We ran r2SCAN, harmonic on Ba3O7Ru2 in No. 139 and found that its min ω_opt(Γ) (r2SCAN, < 0 if imaginary) is 73 cm^-1, its highest zone-centre mode frequency from r²SCAN, neglecting LO–TO splitting is 558 cm^-1, its min. cell-doubling phonon freq. (r2SCAN, imaginary as negative) is 33 cm^-1, its max. imag. phonon freq. (r2SCAN, listed as negative, 0 if none) is 0 cm^-1, its ω_max (r2SCAN) is 604 cm^-1 and its average phonon frequency (r2SCAN) is 269 cm^-1.